We ran LAK on r2SCAN geometries on an O atom (bonded to 3 In and 1 Zn; 2.78 Å from the defect) at interstitial H (charge +1; as a hydroxyl; nearest metals In at 2.5 Å, Zn at 2.5 Å, Zn at 2.7 Å, Zn at 2.7 Å and In at 2.7 Å) in a-InGaZnO4 cooled at a rate of 270 × 10¹² K/s (remark: such values missed their lab check; a learned potential made the glass) and found that its ¹⁷O QCC (C_Q) is 2.51 MHz.